1. Ba₄Se₂STe (Pmmm): PBEsol bulk modulus 39 GPa
2. CaSrSe₄ (P2/c): PBEsol electron effective mass 0.41 m_e
3. CrMoV₂ (F4̄3m): MS2 density of states within about 0.2 eV of the Fermi level 0.928 states/eV per atom, mean Fermi velocity 4.672 10⁵ m/s
4. Al₂Ti₅ (C2/m), at 6 GPa: EAM (force field) (remark: doubtful: it relaxed to a cell whose proportions differ from the given one's by over 8%) volume 16.3 Å³/atom
5. Li₃Au (Pm3̄m): MS-B86bl formation energy -0.36 eV/atom
6. BiCdBaK₂Sb (I2₁2₁2₁): r²SCAN transverse speed of sound in a polycrystal 1.297 km/s, elastic Debye temperature 125.8 K
7. Ba₃SSe₂ (Immm): r²SCAN formation energy -2.40 eV/atom
8. Cs3AuO (Pm-3m): PBEsol shear modulus (Hill average) 6.69 GPa, Young's modulus (Hill average) 17.56 GPa, elastic constant C11 26.26 GPa, elastic constant C12 10.37 GPa, elastic constant C44 5.96 GPa, Poisson's ratio (Hill average) 0.313
9. LiLuZn (P-62m): HSE06 volume 20.8 Å³/atom
10. Ti6AgGa (P-6m2): PBEsol lowest optical phonon at the zone centre (negative if imaginary) 102.2 cm⁻¹
11. ZnCd₂MgSe₄ (Pm), at 2 GPa: r²SCAN volume 25.7 Å³/atom
12. Ni₂PdVGe₂ (P4mm), at 5 GPa: r²SCAN lattice constant a 3.551 Å, lattice constant c 6.163 Å, density 8.974 g/cm³, mean distance to the nearest neighbour 2.396 Å, shortest distance from Ni to its first shell of neighbours 2.356 Å, longest distance from Ni to its first shell of neighbours 2.817 Å
13. Al₃Ni₂Nb (P4/mmm): r²SCAN lattice constant a 2.863 Å, lattice constant c 9.760 Å, density 6.046 g/cm³, mean distance to the nearest neighbour 2.534 Å, mean distance from Ni to its 8 nearest neighbours 2.475 Å
14. CuPdSc₂ (P4/mmm): PBEsol formation energy -0.58 eV/atom
15. SrAg4P2 (R-3m): PET-OMat-S (machine-learned potential) (remark: without LO-TO splitting) highest zone-center phonon 223 cm-1
16. ZnMg₅S₂Se₂Te₂ (P1): PET-MAD-S 1.6 (machine-learned potential) volume 26.5 Å³/atom
17. ZrTiGe (I4/mmm): r2SCAN-L density of states within about 0.2 eV of the Fermi level 0.699 states/eV per atom
18. SnIn₂Br₂I₂ (C2/m): r²SCAN electron effective mass 0.58 m_e
19. Nb5Ta2 (R-3m): TM density of states within about 0.2 eV of the Fermi level 1.448 states/eV per atom
20. LaAg2Al2 (I4/mmm), +3% uniaxial strain along [110], other dimensions held: r²SCAN density of states within about 0.2 eV of the Fermi level 0.549 states/eV per atom, energy relative to the unstrained cell 6.269 meV/atom, uniaxial stress, positive in tension 3.008 GPa
21. GaHg₂AgSe₃S (Cm): PET-OMat-S+D3(BJ) (machine-learned potential) (remark: without LO-TO splitting) highest zone-center phonon 313 cm-1
22. Sr₃SbBr₃ (Pm3̄m): SG4 formation energy -1.76 eV/atom
23. RuAgLiH₆ (P6̄m2): r²SCAN density of states within about 0.2 eV of the Fermi level 0.289 states/eV per atom
24. Cd₃Ca (Pm3̄m): LDA density of states within about 0.2 eV of the Fermi level 0.574 states/eV per atom, mean Fermi velocity 7.888 10⁵ m/s
25. Zn₄BeSe₃Te₂ (Imm2), -1.5% uniaxial strain along [010]: HSE06 calculated smallest direct gap 2.303 eV
26. GaIn₂La₃ (P3̄m1): HSE06 formation energy -0.62 eV/atom
27. GaCuY₂ (Fm3̄m): r²SCAN lattice constant a 7.059 Å, density 5.873 g/cm³, mean distance to the nearest neighbour 3.057 Å
28. InGaAsSb (P21/m): r²SCAN formation energy -0.02 eV/atom
29. Be₃ZnMg₂As₃H₃ (R3): PBEsol volume 12.7 Å³/atom
30. VCu₂Te₄ (P4̄2m): rev-vdW-DF2 density of states within about 0.4 eV of the Fermi level 0.676 states/eV per atom, highest zone-centre vibration of the computed cell 301.0 cm⁻¹
31. Zn₂LiCsP₂ (P3̄m1): r²SCAN formation energy -0.56 eV/atom
32. RbLiWO4 (I-4), -3.6% uniaxial strain along [001], other dimensions held: LDA calculated smallest direct gap 5.267 eV